Formula & System & Theory & Remark & Result \\
\hline
amorphous In-Ga oxide (In:Ga = 1:5) & Ga atom (bonded to 5 O at 1.88 to 1.99 Å), defect-free, quenched sample 8 & HSE06 on r2SCAN geometries & such values missed their lab check; a learned potential made the glass & ⁷¹Ga quadrupole coupling C_Q (eQV_zz/h) 30.2 MHz \\
amorphous Ga-Zn oxide (Ga:Zn = 2:1) & Ga atom (bonded to 5 O; 3.79 Å from the defect) at an O vacancy (charge 0; the missing O was bonded to 2 Ga and 1 Zn; nearest metals Ga at 1.5 Å, Ga at 1.6 Å, Zn at 1.6 Å, Zn at 3.7 Å and Ga at 3.8 Å) & HSE06 on r2SCAN geometries & such values missed their lab check; a learned potential made the glass & ⁷¹Ga quadrupole coupling C_Q (eQV_zz/h) 14.6 MHz \\
amorphous Ga-Zn-O with Ga:Zn = 1:5 & Ga atom (bonded to 4 O; 3.12 Å from the defect) at interstitial H (charge -1; as a hydroxyl; nearest metals Zn at 2.4 Å, Zn at 2.4 Å, Zn at 2.5 Å, Ga at 2.6 Å and Zn at 2.8 Å) & LAK on r2SCAN geometries & such values missed their lab check; a learned potential made the glass; metals trap two of the electrons, and in HSE06 such forms are almost never as stable as charge +1 & ⁷¹Ga quadrupole coupling C_Q (eQV_zz/h) -12.0 MHz \\
amorphous 2:3:1 indium-gallium-zinc oxide & Ga atom (bonded to 5 O; 3.93 Å from the defect) at an O vacancy (charge +2; the missing O was bonded to 2 Ga and 1 Zn; nearest metals Ga at 1.7 Å, Ga at 2.3 Å, Zn at 2.5 Å, Ga at 3.4 Å and Zn at 3.7 Å) & r2SCAN & such values missed their lab check; a learned potential made the glass; includes a lasting rearrangement of the glass & ⁷¹Ga quadrupole coupling C_Q (eQV_zz/h) -7.5 MHz; quadrupolar asymmetry 0.61 \\
amorphous-phase Ga$_2$O$_3$ & Ga atom (bonded to 5 O; to 4 O without the defect; 3.83 Å from the defect) at interstitial H (charge -1; as a hydroxyl; nearest metals Ga at 2.4 Å, Ga at 2.5 Å, Ga at 2.7 Å, Ga at 2.7 Å and Ga at 2.8 Å) & LAK on r2SCAN geometries & such values missed their lab check; a learned potential made the glass; metals trap two of the electrons & ⁷¹Ga quadrupole coupling C_Q (eQV_zz/h) -18.7 MHz \\
amorphous 1:2:1 indium-gallium-zinc oxide & Ga atom (bonded to 4 O; 3.52 Å from the defect) at an O vacancy (charge +2; the missing O was bonded to 1 In and 2 Ga; nearest metals Ga at 2.1 Å, Ga at 2.3 Å, In at 3.2 Å, In at 3.4 Å and Ga at 3.5 Å) & r2SCAN & such values missed their lab check; a learned potential made the glass; the structure isn't a minimum in HSE06; includes a lasting rearrangement of the glass & ⁷¹Ga quadrupole coupling C_Q (eQV_zz/h) 25.8 MHz; quadrupolar asymmetry 0.40 \\
amorphous Ga-Zn-O with Ga:Zn = 5:1 & Ga atom (bonded to 5 O; 3.96 Å from the defect) at an O vacancy holding two H (charge +2; as one H on metal and a hydroxyl; the missing O was bonded to 2 Ga and 1 Zn; nearest metals Ga at 1.8 Å, Ga at 2.1 Å, Zn at 2.5 Å, Ga at 2.9 Å and Ga at 3.1 Å) & HSE06 on r2SCAN geometries & such values missed their lab check; a learned potential made the glass; the sign means little, as η is near 1 & ⁷¹Ga quadrupole coupling C_Q (eQV_zz/h) -19.8 MHz \\
amorphous In-Ga-O with In:Ga = 1:2 & Ga atom (bonded to 4 O; 2.33 Å from the defect) at interstitial H (charge -1; as a hydroxyl; nearest metals Ga at 2.3 Å, Ga at 2.4 Å, Ga at 2.6 Å, Ga at 3.0 Å and In at 3.3 Å) & LAK on r2SCAN geometries & such values missed their lab check; a learned potential made the glass; metals trap two of the electrons, and in HSE06 such forms are almost never as stable as charge +1 & ⁷¹Ga quadrupole coupling C_Q (eQV_zz/h) -19.0 MHz \\
amorphous In-Ga-Zn oxide (In:Ga:Zn = 1:4:1) & Ga atom (bonded to 4 O; 3.26 Å from the defect) at interstitial H (charge +1; as a hydroxyl; nearest metals Ga at 2.3 Å, Ga at 2.6 Å, In at 2.7 Å, Zn at 3.0 Å and Ga at 3.2 Å) & r2SCAN & such values missed their lab check; a learned potential made the glass & ⁷¹Ga quadrupole coupling C_Q (eQV_zz/h) 12.1 MHz; quadrupolar asymmetry 0.87 \\
a-InGaZnO$_4$ model prepared by cooling at 270 K/ps & Ga atom (bonded to 4 O and 1 H; to 4 O without the defect; 1.85 Å from the defect) at an O vacancy with one H 2.7 Å away (charge -1; as H on metal; the missing O was bonded to 1 In, 1 Ga and 1 Zn; the metals nearest to the vacant site are In at 1.3 Å, Ga at 1.6 Å, Zn at 2.7 Å, In at 3.1 Å and Ga at 3.4 Å) & r2SCAN & such values missed their lab check; a learned potential made the glass; metals trap two of the electrons, and in HSE06 such forms are almost never as stable as charge +1 & ⁷¹Ga quadrupole coupling C_Q (eQV_zz/h) 16.4 MHz; quadrupolar asymmetry 0.09 \\
amorphous In-Ga-Zn oxide (In:Ga:Zn = 3:2:1) & Ga atom (bonded to 5 O; 3.72 Å from the defect) at interstitial H (charge +1; as a hydroxyl; nearest metals Ga at 2.5 Å, In at 2.6 Å, In at 2.8 Å, In at 3.1 Å and In at 3.3 Å) & HSE06 on r2SCAN geometries & such values missed their lab check; a learned potential made the glass & ⁷¹Ga quadrupole coupling C_Q (eQV_zz/h) 18.5 MHz \\
amorphous 1:3:2 indium-gallium-zinc oxide & Ga atom (neighbours O at 1.89, 1.95, 2.01 and 2.14 Å; H at 1.58 Å; nearest metal Ga at 2.81 Å; 1.58 Å from the defect) at an O vacancy with one H 3.6 Å away (charge -1; as H on metal; the missing O was bonded to 1 Ga and 3 Zn; the metals nearest to the vacant site are Zn at 1.2 Å, Ga at 1.6 Å, Zn at 2.4 Å, Ga at 3.0 Å and Ga at 3.5 Å) & r2SCAN & such values missed their lab check; a learned potential made the glass; metals trap two of the electrons, and in HSE06 such forms are almost never as stable as charge +1 & ⁷¹Ga quadrupole coupling C_Q (eQV_zz/h) -18.8 MHz; quadrupolar asymmetry 0.38 \\
amorphous Ga-Zn oxide (Ga:Zn = 1:2) & Ga atom (bonded to 4 O; to 5 O without the defect; 2.30 Å from the defect) at an O vacancy (charge +2; the missing O was bonded to 1 Ga and 3 Zn; nearest metals Zn at 2.1 Å, Ga at 2.3 Å, Zn at 2.5 Å, Zn at 2.7 Å and Zn at 2.9 Å) & LAK on r2SCAN geometries & such values missed their lab check; a learned potential made the glass; includes a lasting rearrangement of the glass & ⁷¹Ga quadrupole coupling C_Q (eQV_zz/h) 27.2 MHz \\
amorphous In-Ga-O with In:Ga = 1:1 & Ga atom (bonded to 4 O; 3.42 Å from the defect) at interstitial H (charge -1; as a hydroxyl; nearest metals Ga at 2.3 Å, Ga at 2.6 Å, In at 2.6 Å, In at 2.9 Å and Ga at 3.1 Å) & HSE06 on r2SCAN geometries & such values missed their lab check; a learned potential made the glass; metals trap two of the electrons, and in HSE06 such forms are almost never as stable as charge +1; includes a lasting rearrangement of the glass & ⁷¹Ga quadrupole coupling C_Q (eQV_zz/h) 12.7 MHz \\
amorphous In-Ga-Zn oxide (In:Ga:Zn = 1:3:6) & Ga atom (bonded to 4 O at 1.84 to 1.87 Å), defect-free, quenched sample 7 & HSE06 on r2SCAN geometries & such values missed their lab check; a learned potential made the glass & ⁷¹Ga quadrupole coupling C_Q (eQV_zz/h) 15.8 MHz \\
amorphous In-Ga-Zn oxide (In:Ga:Zn = 2:1:2) & Ga atom (bonded to 4 O; 2.82 Å from the defect) at an O vacancy (charge +2; the missing O was bonded to 2 In, 1 Ga and 1 Zn; nearest metals Zn at 2.0 Å, Ga at 2.5 Å, In at 2.6 Å, In at 2.7 Å and Ga at 2.8 Å) & HSE06 on r2SCAN geometries & such values missed their lab check; a learned potential made the glass & ⁷¹Ga quadrupole coupling C_Q (eQV_zz/h) 15.2 MHz \\